{"compound": "GeAs2Te4", "space_group": "R-3m", "system": "sheet, 1 layer", "method": "TASK", "ionization potential [eV]": 4.56}